Computed values

Al1 Br4 Cl2 Sc1 [C2, #5] by r2SCAN+rVV10 → volume per atom 27.4 A^3/atom
K1 Pr1 S2 [R$\bar{3}$m, #166] by r2SCAN+rVV10 (remark: 4f moments left out) → magnetic moment 0.00 μB/atom